{"compound": "ScTaC2", "space_group": "No. 166", "method": "PET-OMat-S (machine-learned potential)", "compression modulus [GPa]": 231}
{"compound": "ZrSi3O8", "space_group": "No. 10", "method": "PBEsol", "formation enthalpy [eV per atom]": -2.85}
{"compound": "SiGeO4", "space_group": "No. 65", "system": "neutral Ge vacancy, 24-atom host supercell", "method": "PBE", "avg. 1NN radial relaxation around the defect (+ outward, − inward) [Å]": 0.080, "maximum host-atom displacement [Å]": 0.137}
{"compound": "tetragonal hafnia", "system": "Sn atom occupying a Hf lattice site, (001)-oriented, in-plane biaxial strain of +0.75%, 1 of 8 sites doped", "method": "PBE", "unit-cell edge length a [Å]": 3.616, "c [Å]": 5.225, "⟨dNN⟩ (dopant site, 4-fold coordination) [Å]": 2.031, "volume change per atom [%]": 0.208}